rhombohedral InGa<sub>3</sub>N<sub>2</sub>As<sub>2</sub> (space group No. 160), P-on-N substitution (P<sub>N</sub>) (next to 3 Ga and 1 In), substituted fraction x = 1/8
functional: SCAN+rVV10
remark: doubtful: it includes the strain energy of another functional's geometry
substitution energy: -1.1 eV

rhombohedral RhPtCu<sub>2</sub> (space group No. 160), (11-20)-oriented surface, 8.0-Å-thick slab
functional: HSE12
remark: doubtful: it includes the strain energy of another functional's geometry
surface energy: 1.9 J/m2

HgZn5S3Se3 (space group Pmm2), neutral Se vacancy (site 2 of 3), 24-atom cell, from the pure elements
functional: optB88-vdW
remark: doubtful: it includes the strain energy of another functional's geometry
formation energy: 2.8 eV

TaS2 (space group R-3m), Sn substituting for Ta, 1 in 8
functional: PBEsol
remark: doubtful: it includes the strain energy of another functional's geometry
substitution energy: 3.8 eV